Computed values

- orthorhombic Pb2OsO5 [Immm, No. 71]: DFT-r2SCAN plasma frequency ωp 2.35 eV, RMS Fermi velocity 2.77 ×10⁵ m/s, resistivity–mean free path product (ρλ) 27.3 ×10⁻¹⁶ Ω m², smallest principal plasma frequency 1.31 eV, maximum Drude plasma frequency 2.80 eV, electrical resistivity times electron mean free path (ρ·λ) for transport along the best axis 19.3 ×10⁻¹⁶ Ω m²
- Ba2Rh3IrSn4 [P-4m2]: DFT-r2SCAN imaginary dielectric function ε2 (interband only) at 0.5 eV 74, imaginary dielectric function ε2 (interband only) at 0.75 eV 46, imaginary dielectric function ε2 (interband only) at 1 eV 42, imaginary dielectric function ε2 (interband only) at 1.25 eV 28, imaginary dielectric function ε2 (interband only) at 1.5 eV 15, imaginary dielectric function ε2 (interband only) at 2 eV 14
- triclinic C24H24FeN6O2S2 [P-1, No. 2]: r²SCAN+rVV10 shifted to the HSE06 gap calculated blueshift of the absorption onset from the bandgap 0.00 eV, lowest photon energy with direct absorption coefficient α_dir ≥ 10 μm⁻¹ 4.58 eV, direct absorption coefficient at 589 nm 0.00 per μm, theoretical maximum power conversion efficiency of a 0.5 μm thick solar cell from direct absorption 13.8 %
- orthorhombic La5Ru2Au2 [Cmce, No. 64]: DFT-r2SCAN electronic density of states N(EF) with SO coupling 0.50 per eV per atom